Simulation summary

optB88-vdW//rev-vdW-DF2 gives cleavage of iodine from surface-bound AlHI, with AlH and I both staying adsorbed, on NiAl(100) terminated by aluminum (remark: the same calculation in rev-vdW-DF2 missed its lab check) an E_a from the adsorbed reactant of 0.15 eV.